## IrCu [R-3m]
r2SCAN results
volumetric mass density: 16.21 g/cc
signed distance to the hull of all other phases (positive above): 85 meV/atom
E_coh: 5.41 eV per atom
DOS(EF): 0.96 per eV per atom

## LaGaAl intermetallic [I4₁md]
r2SCAN results
net magnetic moment μ: 0.0 μB per atom